First-principles data

| crystal | symmetry | system | method | remark | result |
|---|---|---|---|---|---|
| LiSc2BiO6 | R3 | - | DFT (r2SCAN) | - | mean high-frequency relative permittivity 4.535; n_avg (long-wavelength limit, mean over directions) 2.130; optical birefringence (extraordinary minus ordinary) -0.069 |
| RbH2SI | Pmma | - | DFT-PBEsol | - | mean high-frequency relative permittivity 2.797; n_avg (long-wavelength limit, mean over directions) 1.673 |
| strontium orthogermanate | Ama2, No. 40 | -3% biaxial strain in (010), no Poisson relaxation | r2SCAN+D3(BJ) | - | mean high-frequency relative permittivity 3.225; n_avg (long-wavelength limit, mean over directions) 1.796 |
| BeMgCd2Se4 | P-42m, No. 111 | - | DFT-PBEsol | - | mean high-frequency relative permittivity 6.528; n_avg (long-wavelength limit, mean over directions) 2.555; optical birefringence (extraordinary minus ordinary) 0.021 |
| Rb2CdSnCl6 | R-3, No. 148 | - | DFT-PBEsol | - | mean high-frequency relative permittivity 3.849; n_avg (long-wavelength limit, mean over directions) 1.962 |
| Ca2AgGaTe4 | I-42m, No. 121 | - | DFT-PBEsol | doubtful | mean high-frequency relative permittivity 7.003; n_avg (long-wavelength limit, mean over directions) 2.646 |
| Sr4TiSnO8 | C2/m, No. 12 | - | SG4 | - | mean high-frequency relative permittivity 4.392; n_avg (long-wavelength limit, mean over directions) 2.096 |
| AlTaO4 | Cmmm | - | DFT (r2SCAN) | - | mean high-frequency relative permittivity 4.274; n_avg (long-wavelength limit, mean over directions) 2.067 |
| Al3NbO7 | Cmcm, No. 63 | - | DFT-PBEsol | doubtful | mean high-frequency relative permittivity 4.194; n_avg (long-wavelength limit, mean over directions) 2.048 |
| magnesium germanium nitride | Cm, No. 8 | - | DFT (LDA) | - | mean high-frequency relative permittivity 5.186; n_avg (long-wavelength limit, mean over directions) 2.277 |
| scandium oxybromide | P4/nmm, No. 129 | - | DFT (LDA) | - | mean high-frequency relative permittivity 4.747; n_avg (long-wavelength limit, mean over directions) 2.179; optical birefringence (extraordinary minus ordinary) -0.335 |
| BaSrHfPtO6 | Cm, No. 8 | - | r2SCAN+D3(BJ)-ATM | - | mean high-frequency relative permittivity 5.219; n_avg (long-wavelength limit, mean over directions) 2.284 |